Computed values

Q: What does r²SCAN+rVV10 give for the reaction O-[C3H9Si]* + AlMe2(OiPr) → O-AlMe(OiPr)* + [C3H9Si]Me (AlMe2(OiPr) = isopropoxodimethylaluminium) at a full inhibitor layer of (dimethylamino)trimethylsilane (bound by SiMe3(NMe2) + H* → SiC3H9* + C2H7N; 2.8 per nm²), less one molecule per cell, on amorphous SiO2 with 4.1 OH/nm² (in-plane cell area 1.45 nm²) (remark: one patch of a glass that a learned potential made; the slab has a lower form)?
A: The q_Bader of the reacting O atom at the transition state is -1.69 e, the q_Bader of the reacting Si atom at the transition state is 2.84 e, the q_Bader of the reacting Al atom at the transition state is 2.50 e and the q_Bader of the reacting C atom at the transition state is -0.74 e.